{"compound": "Ta5Ge3", "space_group": "I4/mcm, #140", "method": "r²SCAN, from the optical spectrum", "plasma energy of the free electrons [eV]": 2.55}
{"compound": "Sn3InY2", "space_group": "Amm2, #38", "method": "optB86b-vdW", "net magnetic moment [μB per atom]": 0.00}
{"compound": "YCo2B2C", "space_group": "I4/mmm", "method": "r2SCAN", "largest atomic moment [μB]": 1.03, "magnetisation [T]": 0.00, "size of the spin polarisation at Fermi level [%]": 0.00, "lead of parallel spins over the best other order [meV per magnetic atom]": -38}
{"compound": "Sc6Sb5Se", "space_group": "C2/m, #12", "method": "anisotropic Eliashberg theory in r²SCAN", "superconducting temperature by anisotropic Eliashberg theory in r2SCAN [K]": 0.0}